## clean Rh(111) surface, surface Rh atom (bonded to 9 Rh, and to W of the adsorbate; 0.2 Å above the adsorbate-free surface's top heavy atom) beside the adsorbed product of the step WF5* → WF4* + F* (earlier: WF6 dissociates at its bond to F), surface coverage 1.01 nm⁻²
RPBE ΔSCF on r²SCAN+rVV10 geometries results
remark: its lab check passed, but had no case like this; the product may have lower forms
binding energy of the Rh 3d5/2 photoemission line (zero at the Fermi level, calibrated using one measured line): 307.81 eV
Rh 3d5/2 chemical shift referenced to the substrate's own Rh 3d5/2 line: 0.59 eV